Task: estimate the r2SCAN+D3(BJ) result for AsSe2 [R-3m].
Answer: a 3.606 Å, cell parameter along the c axis 36.91 Å, calculated density 5.583 g/cm³ and average nearest-neighbor distance 2.603 Å